* atomic Si on the Al/Ru-terminated RuAl(110) surface, 1.3 Si atoms/nm², most stable site: r2SCAN+rVV10 on rescaled rev-vdW-DF2 geometries (remark: the same calculation in rev-vdW-DF2 missed its lab check on pure metals; the slab may have a lower magnetic state) adsorption energy of Si relative to elemental solid Si, negative if exothermic -1.16 eV
* F/Cu(100) with 23.7 F atoms nm⁻² adsorbed on the originally clean surface, reaction F(g) → F(surface), 1.01 nm² slab cell: RPBE//r2SCAN+rVV10 (remark: r2SCAN+rVV10 missed its lab check; a rebuilt layer, which a real surface needn't reach) average ΔE of reaction over the coverage range from zero to the present coverage -3.20 eV
* InGaZnO4 (P2/m), N on O's site next to a vacancy of Zn, with its cations ordered, on the O site with 2 Ga + 2 Zn neighbours at a mean 1.99 Å, net spin 2 μB at charge +1 and 1 μB at charge 0: HISS + one-dimensional multiphonon theory with HSE06 coupling (remark: one charge is never the lowest (negative U); other routes probably dominate; such values missed their lab check badly, and real capture can be far faster) σ$_n$ (direct multiphonon, 300 K, q = +1) 1.6e-16 cm²
* 4H-SiC, S substituting for C next to a Si-on-C antisite, 4H polytype, charge 0, C1 symmetry, local vibrational mode: the 2nd highest of 3, in a phonon gap: r²SCAN (remark: its lab check passed, but had no case like this) change in harmonic wavenumber when the defect's silicon-28 atom is replaced by silicon-30 -10.0 1/cm
* V_O near the a-HfO$_2$/a-Al$_2$O$_3$ interface, d = 5.0 Å from interface 1 into a-Al$_2$O$_3$, local coordination 3 × Al: r²SCAN (remark: one site in one model; a metastable level in HSE06; includes a wider rearrangement of the stack; a lower state of another sort isn't counted; not converged with the cell's size; an unsure charge correction; a lower structure may be missing; the same calculation in HSE06 missed its lab check) (+2/+1) charge transition level above the VBM of amorphous HfO$_2$ 3.01 eV
* In-Ga-Zn oxide (amorphous, 1:1:4 metal atomic ratio), H on metal at an O vacancy holding one H (charge -1; with two electrons trapped on metals): r²SCAN (remark: such values missed their lab check, which had only other elements; a learned potential made the glass; most sites may ionize in a larger cell; some sites include a lasting rearrangement of the glass; most sites are probably less stable than at charge +1) unsigned quadrupolar coupling C_Q of the ²H nucleus, average of 22 sites 0.060 MHz, unsigned quadrupolar coupling C_Q of the ²H nucleus, lowest value among 22 sites 0.032 MHz, largest ²H NMR quadrupolar coupling magnitude C_Q in a set of 22 sites 0.083 MHz, 1σ variation over 22 sites in the unsigned ²H NMR quadrupolar coupling C_Q 0.015 MHz, size of the quadrupole coupling C_Q of ²H, mean over the 5 sites where it's bonded to 1 Ga and 1 Zn 0.065 MHz, size of the quadrupole coupling C_Q of ²H, mean over the 3 sites where it's bonded to 1 In and 1 Zn 0.053 MHz
* AlTi$_2$N (No. 194), vanadium substituting for Al: RPBE on r2SCAN geometries magnetic moment on the V atom 1.27 Bohr magnetons
* CH3CH2CH2CH2 adsorbed on Si-terminated HfSi(210) (axes b < c < a): rev-vdW-DF2 shortest interfacial C–Si bond, adsorbate C to surface Si 1.97 Å, shortest interfacial C–Hf bond, adsorbate C to surface Hf 2.81 Å, shortest interfacial H–Hf bond, adsorbate H to surface Hf 2.22 Å, longest C-C bond length in the adsorbate 1.54 Å
* Si on C's site near the interface of nitrided SiO2 on the polar faces of 4H-SiC, 0.7 Å into the 4H-SiC from interface 1, the Si face, (0001), of 4H-SiC against nitrided SiO2, at a site bonded to 4 Si: HISS (remark: one site in one model; includes a wider rearrangement of the stack; its rebonding leaves an atom further out short of a bond; not converged with the cell's size; the same calculation in HSE06 missed its lab check) thermodynamic transition level ε(+4/+2) relative to the 4H-SiC valence band maximum 0.24 eV
* ordered In$_{0.25}$Al$_{0.75}$P (No. 215), interstitial Cl, ordered phase of the alloy: r2SCAN with HSE06 band edges (remark: a lower state may be missing; a further charge may be stable) lowest thermodynamically stable charge state -1 e
* ZrSi$_2$ (No. 63), C49, cell axes c < a < b, shear loading in the (010)[100] system with the other stress components held at zero: r²SCAN shortest Zr–Si bond length at peak stress among bonds present in the unstrained crystal 2.68 Å, length of the longest original Zr–Si bond at the stress maximum 3.38 Å, minimum Si–Si distance at maximum stress among atoms that are neighbors in the unstrained crystal 2.42 Å, longest Si–Si bond length at peak stress (bonds as defined in the unstrained crystal) 2.59 Å
* hydroxylated bixbyite Y2O3(111), with 3.1 bridging OH per nm², etch step *Y + *OH + HF(g) + H2O(g) → *Y-F + H2O(g) + H2O(g) (HF turning OH into H2O, with H2O as the proton's relay), 1.94 nm² slab cell: transition-state theory on r2SCAN+rVV10 (remark: not checked against measurements; a lower path may exist; the products lie above the transition state) log10 of the first-order rate constant in s⁻¹ for reaction of the adsorbed reactant at 25 °C 7.0, log10 of the first-order rate constant in s⁻¹ for reaction of the adsorbed reactant at 250 °C 9.4, log10 of the first-order rate constant in s⁻¹ for reaction of the adsorbed reactant at 600 °C 10.7
* amorphous Ga-Zn-O with Ga:Zn = 2:1, O atom (bonded to 3 Ga and 1 Zn; 2.44 Å from the defect) at an O vacancy holding one H (charge -1; as H on metal; the missing O was bonded to 3 Ga; nearest metals Ga at 1.7 Å, Ga at 1.8 Å, Ga at 2.2 Å, Zn at 2.9 Å and Ga at 3.1 Å): r²SCAN (remark: not checked against measurements; a learned potential made the glass; metals trap two of the electrons; without the cell's charged background, about 0.2 eV higher per unit of positive charge; with the core hole its sign may differ) O 1s binding energy shift in the initial-state approximation, relative to the O mean in the pristine film -0.39 eV, initial-state chemical shift of the O 1s XPS binding energy from the same atom's defect-free value -0.30 eV
* diamond cubic Si (Fd-3m), Ga on Si's site next to interstitial Ni, charge 0, spin 1/2, about Cs symmetry, nucleus: Ni with 5 Si at 2.31 to 2.36 Å and 1 Ga at 2.37 Å, part of the defect and with the most spin: r2SCAN on HSE06 geometries (remark: not checked against measurements) C$_Q$(⁶¹Ni) -5.40 MHz
* an As vacancy with added H near the interface of Al2O3 on cation-terminated In0.5Ga0.5As(001), 4.9 Å into the In0.5Ga0.5As from interface 1, the upper cation-terminated (001) face of In0.5Ga0.5As against Al2O3: HISS (remark: one site in one model; not checked against measurements) E$_b$(H) at constant q = +2 (vs. free H atom, E$_b$ > 0 means bound) 3.29 eV
* unsupported (110) nanosheet comprising 4 cationic layers of orthorhombic Pbcn-Hf$_{0.5}$Zr$_{0.5}$O$_2$, indexing cell: 5.0 × 5.7 × 5.2 Å, cation order: alternating Hf/Zr planes, H$_2$O coverage: 3 per 39 Å² cell on each face: LDA on r2SCAN+rVV10 geometries (remark: not checked against measurements; it may have no barrier to the lower form; some molecules are loosely bound and turn easily; sensitive to the arrangement of H; only metastable) abs(E$_{vac}$(top face) − E$_{vac}$(bottom face)) 0.52 eV
* baddeleyite (ZrO$_2$), Ni substituting for Zr, total spin moment of 1 μB in the +1 charge state and 2 μB in the 0 charge state: HISS (remark: the same atoms are lower as another defect; a lower electronic state was found; such values missed their lab check) Franck–Condon energy E$_{FC}$ in final charge state +1, from the ground-state geometry of initial charge state 0 1.13 eV, mean number of phonons emitted (Huang–Rhys factor) on relaxing in charge state +1 from the charge 0 geometry 20, effective vibrational energy ħΩ of the charge +1 state along the +1/0 configuration coordinate 50 meV, Franck–Condon energy E$_{FC}$ in final charge state 0, from the ground-state geometry of initial charge state +1 1.38 eV, mean number of phonons emitted (Huang–Rhys factor) on relaxing in charge state 0 from the charge +1 geometry 28, effective vibrational energy ħΩ of the charge 0 state along the +1/0 configuration coordinate 44 meV
* bare (10-10) surface of AlN, etch step (*F)(*NH)AlF2 → the surface without it + AlF3(g) (AlF3 leaving; once the site has reacted with 3 HF), A$_{cell}$ = 0.93 nm²: rev-vdW-DF2//r2SCAN+rVV10 (remark: not checked against measurements; the initial surface has a lower form) energy of reaction to form the isolated products 2.56 eV
* GaAs, Mo substituting for Ga, total spin moment of 1 μB in the 0 charge state and 0 μB in the -1 charge state: HISS (remark: the spin is unsure; such values missed their lab check) 0 K emission peak width (FWHM) for capture of a CBM electron by the 0 charge state 0.10 eV, full width at half maximum of the emission band at 0 K for hole capture at charge -1 0.10 eV
* In-Ga-Zn oxide (amorphous, 5:1:6 metal atomic ratio), metal with a share of the trapped electrons at an O vacancy holding one H (charge -1; with two electrons trapped on metals): LAK ΔSCF on r2SCAN geometries (remark: not checked against measurements; a learned potential made the glass; without the cell's charged background, about 0.2 eV higher per unit of positive charge; most sites may ionize in a larger cell; most sites are probably less stable than at charge +1) mean Ga 2p core-level binding-energy shift over 5 Ga sites (relative to the Ga mean in the defect-free film) -0.61 eV, Ga 2p CLS (min. of 5 Ga sites, site BE minus average Ga BE in the defect-free film) -0.91 eV, maximum ΔE$_B$(Ga 2p) over 5 Ga-occupied sites, referenced to the mean for Ga in the defect-free film -0.23 eV, mean Zn 2p core-level binding-energy shift over 11 Zn sites (relative to the Zn mean in the defect-free film) -0.19 eV, Zn 2p CLS (min. of 11 Zn sites, site BE minus average Zn BE in the defect-free film) -0.61 eV, maximum ΔE$_B$(Zn 2p) over 11 Zn-occupied sites, referenced to the mean for Zn in the defect-free film 0.25 eV
* extra Sn atom in organosilicate glass (SiCOH) with one methyl group to three Si, in the +1 charge state, mean over the most stable site of each cell: r²SCAN (remark: this method missed its lab check; the glass is a bond-switching model) NN distance around Sn 2.40 Å
* CdTe, Cd-on-Te antisite, charge +2, atom: Cd with 4 Cd at 3.32 to 3.44 Å, part of the defect: PBEsol ΔSCF on r2SCAN geometries (remark: such values missed their lab check, which had only other elements) E$_B$(Cd 3d) − E$_B$(Cd 3d, perfect crystal) 1.03 eV
* Mo3Si (Pm-3n), free-standing 0.74 nm thick (111) film, 11 atomic layers, both faces Si-terminated, 300 K, current along [1-21]: r²SCAN (remark: not checked against measurements) ballistic conductance per unit width for a Fermi level shift of -0.2 eV 3.81 G₀/nm, ballistic conductance per unit width for a Fermi level shift of -0.1 eV 3.28 G₀/nm, ballistic conductance per unit width for a Fermi level shift of +0.1 eV 1.96 G₀/nm, ballistic conductance per unit width for a Fermi level shift of +0.2 eV 1.88 G₀/nm
* AlN in the flat-layer P6_3/mmc-type hexagonal structure (planarity imposed), 33.3% of cation sites occupied by Y, on a wurtzite-phase (0001) template at +2% epitaxial strain, single quasirandom Al$_{32}$Y$_{16}$N$_{48}$ supercell: r²SCAN (remark: not checked against measurements) energy relative to the wz film 240.8 meV per formula unit